First-principles data

Compound, Space group, Case, Method, Remark, Result, experiment
ordered In0.5Al0.5N, "R3m, #160", under uniaxial strain of -1.6% in the [0001] direction, revTPSS, -, "hole mass (harmonic mean over directions) 0.277 m_e; energy relative to the unstrained cell 3.465 meV/atom; uniaxial stress, positive in tension -4.738 GPa", -
C, "Ia-3, #206", "+2.4% equibiaxial strain in (110), other strain components zero", GGA-PBEsol, -, "hole mass (harmonic mean over directions) 0.496 m_e; energy relative to the unstrained cell 21.48 meV/atom; mean in-plane stress, positive in tension 24.92 GPa", "unstrained C (diamond, Fd-3m): hole mass 1.1 m_e (300 K)"
ordered CdS0.2Se0.8, "R3m, #160", -, GGA-PBEsol, -, hole mass (harmonic mean over directions) 0.154 m_e; shear modulus (Hill average) 15.76 GPa; Young's modulus (Hill average) 43.09 GPa; elastic constant C11 79.96 GPa; elastic constant C12 43.21 GPa, -
Cs2Sn2Cl5Br, "Cmmm, #65", -, AM05, -, hole mass (harmonic mean over directions) 0.063 m_e, -
gallium aluminum antimonide Ga2AlSb3, "P3m1, #156", -, GLLB-SC, -, hole mass (harmonic mean over directions) 0.086 m_e, -
LaYAl2O6, I-42m, -1.2% uniaxial strain along [100], GGA-PBEsol, -, "hole mass (harmonic mean over directions) 0.986 m_e; energy relative to the unstrained cell 1.514 meV/atom; uniaxial stress, positive in tension -3.802 GPa", -
gallium aluminum oxide GaAlO3, "R3c, #161", (0001)-plane biaxial strain: -0.5%, PW91, -, hole mass (harmonic mean over directions) 1.450 m_e, -
magnesium cadmium aluminum oxide MgCdAl4O8, "F-43m, #216", -, r2SCAN meta-GGA, doubtful, hole mass (harmonic mean over directions) 1.125 m_e, -
HfGeSi2O8, "I-4m2, #119", -, GGA-PBE, -, hole mass (harmonic mean over directions) 1.931 m_e, -
Lu2Si2O7, "P21/m, #11", -, r2SCAN+D3(BJ), doubtful, hole mass (harmonic mean over directions) 2.371 m_e, -
ordered Ge1.5Si1.5N4, "P-6, #174", -, GGA-PBEsol, doubtful, hole mass (harmonic mean over directions) 4.553 m_e, -
CaCO3, "Pnma, #62", "+2.4% equibiaxial strain in (001), other strain components zero", SCAN, doubtful, hole mass (harmonic mean over directions) 3.035 m_e, -
lithium hafnium oxide Li8HfO6, "R-3, #148", (0001)-plane biaxial strain: +1%, GLLB-SC, -, hole mass (harmonic mean over directions) 1.934 m_e, -
Ta3VO10, Pm, -, GGA-PBE, doubtful, hole mass (harmonic mean over directions) 2.514 m_e, -
Hf2Si3C5, "R3m, #160", "+3% equibiaxial strain in (0001), other strain components zero", GGA-PBE, -, "hole mass (harmonic mean over directions) 0.628 m_e; energy relative to the unstrained cell 26.38 meV/atom; mean in-plane stress, positive in tension 10.44 GPa", -
GaB7N8, "Imm2, #44", pressure: 1.5 GPa, rev-vdW-DF2, -, hole mass (harmonic mean over directions) 0.808 m_e, -
Ba3W2O9, R-3c, +2.25% shear strain between [1-100] and [0001], GGA-PBEsol, -, hole mass (harmonic mean over directions) 3.323 m_e, -
Zr3Se2S4, "P-1, #2", (001)-plane biaxial strain: +0.5%, PBE+D3(BJ), -, "hole mass (harmonic mean over directions) 0.516 m_e; energy relative to the unstrained cell 0.360 meV/atom; mean in-plane stress, positive in tension 0.732 GPa", -
B2O3, "R-3c, #167", (0001)-plane biaxial strain: +1%, rev-vdW-DF2, doubtful, hole mass (harmonic mean over directions) 1.968 m_e, -
sodium tantalum niobium oxide Na2TaNbO6, "R-3, #148", -, WC, doubtful, hole mass (harmonic mean over directions) 3.237 m_e, -
thallium chloride TlCl, "Cmcm, #63", -, GGA-PBEsol, -, hole mass (harmonic mean over directions) 0.449 m_e, "TlCl (Pm-3m): hole mass 0.98 m_e (along perpendicular to [100], polaron mass, X point, perpendicular to 100, cyclotron resonance)"
GeSiO4, P21, -, PBE+D3, doubtful, hole mass (harmonic mean over directions) 2.880 m_e, -
ordered GaP0.25As0.75, "Cm, #8", -, DFT-LDA, -, hole mass (harmonic mean over directions) 0.109 m_e, -
BaSrTi2O6, I4mm, "+4.5% uniaxial strain along [100], other dimensions held", GGA-PBEsol, doubtful, hole mass (harmonic mean over directions) 1.192 m_e, -
Zn6S2SeTe3, "Cm, #8", -, GGA-PBEsol, -, hole mass (harmonic mean over directions) 0.271 m_e, -
h-BN, "P63/mmc, #194", under uniaxial strain of +1.5% in the [1-100] direction, GFN1-xTB (tight binding), doubtful, hole mass (harmonic mean over directions) 1.265 m_e, -
TiSi2O6, "C222, #21", (100)-plane biaxial strain: -1.2%, GGA-PBE, -, hole mass (harmonic mean over directions) 2.009 m_e, -
gold bismuth chloride AuBiCl4, "Cmmm, #65", -, r2SCAN+D3(BJ), doubtful, hole mass (harmonic mean over directions) 1.358 m_e, -
ZnSnO2, P4mm, -, PBE+D3(BJ), -, hole mass (harmonic mean over directions) 1.162 m_e, -
copper tin tungsten oxide Cu2SnWO6, "R-3, #148", -, DFT-LDA, doubtful, hole mass (harmonic mean over directions) 4.956 m_e, -
GaAl4BN6, "Cm, #8", pressure: 3 GPa, GGA-PBE, -, hole mass (harmonic mean over directions) 0.807 m_e, -
ordered W0.75Mo0.25Se2, "Pmm2, #25", pressure: 3 GPa, GFN1-xTB (tight binding), -, hole mass (harmonic mean over directions) 0.580 m_e, -